DFT results

Zr$_{2}$Nb$_{2}$Zn in I4/mmm; GGA-PBEsol; electron-phonon resistivity at 300 K: 41.0 μΩ·cm
Co$_{4}$RuWSi$_{4}$ in Cmmm; DFT-LDA; formation energy per atom: -0.23 eV per atom
AuIrTe$_{2}$ in R-3m; GGA-PBEsol; calculated electronic band gap: 0.16 eV
SrCaCdAsSb in Cmc2$_{1}$, under uniaxial strain of +2% in the [100] direction, other dimensions fixed; HSE; calculated electronic band gap: 1.18 eV
Mo4Si2CN in P-3m1; r²SCAN; V/N: 12.6 Å3/atom
Mo2Si in I4/mcm; HSE (remark: without LO-TO splitting); highest Γ-point phonon frequency: 475 cm-1
Tl2ICl in Amm2, -1% biaxial strain in the (001) plane; DFT-LDA; total energy per atom referenced to zero strain: 1.069 meV per atom; avg. in-plane stress (+ = tension): -0.545 GPa
Mg$_{3}$Pt$_{2}$PdGa$_{3}$ in P-62m; HSEsol; V/N: 16.5 Å3/atom
Li$_{2}$H$_{6}$SO$_{3}$ in Amm2; SevenNet-0+D3(BJ) (machine-learned potential); formation energy per atom: -1.18 eV per atom
CsScTe2 in R3m; PET-OMat-S+D3(BJ) (machine-learned potential); c$_{44}$: 20.56 GPa; Poisson's ratio from the Hill-averaged bulk and shear moduli: 0.257; isotropic aggregate V$_{P}$: 3.297 km/s; transverse elastic wave velocity in the polycrystal: 1.886 km/s; θ$_{D}$^el: 191.0 K
LuKO$_{2}$ in R-3m; HSE; calculated electronic band gap: 2.28 eV
TaRh2 in Cmcm, -3.6% biaxial strain in the (010) plane, other dimensions held; SevenNet-l3i5 (machine-learned potential); total energy per atom referenced to zero strain: 77.83 meV per atom; avg. in-plane stress (+ = tension): -25.55 GPa
HfMn$_{3}$CuZn in R3m; LAK (remark: doubtful: it includes the strain energy of another functional's geometry); formation energy per atom: 0.49 eV per atom
YSc$_{4}$InN$_{6}$ in P-3m1; PET-OMAD-S (machine-learned potential); V/N: 11.9 Å3/atom
ordered Ta$_{0.5}$Nb$_{0.5}$C in I4$_{1}$/amd; PET-OMat-S (machine-learned potential); formation energy per atom: -0.58 eV per atom
Sc$_{3}$Pt$_{2}$In in P4/mmm; HSE; formation energy per atom: -1.10 eV per atom